Calculated properties

GeBi2Se2Te2, 2D form, -2% uniaxial strain in its plane, at right angles to a shortest lattice vector; DFT (PBE); energy relative to the unstrained structure 2.058 meV atom⁻¹; uniaxial stress as force per unit width (positive for tension) -1.469 N/m
PbTiSb2 [R3m], -2.4% uniaxial strain along [0001]; DFT (PBE); energy relative to the unstrained structure 1.065 meV atom⁻¹; applied uniaxial stress (σ > 0 for tension) -0.325 GPa
MoWRu4Co2 [P-6m2, No. 187], +2% biaxial strain in the (0001) plane, other dimensions held; PET-OMat-S (machine-learned potential); energy relative to the unstrained structure 17.02 meV atom⁻¹; ⟨σ∥⟩ (tension positive) 9.532 GPa
MgZn5O6 [Cm], +2.4% uniaxial strain along [100], other dimensions held; MACE-MPA-0+D3(BJ) (machine-learned potential); energy relative to the unstrained structure 4.184 meV atom⁻¹; applied uniaxial stress (σ > 0 for tension) 4.530 GPa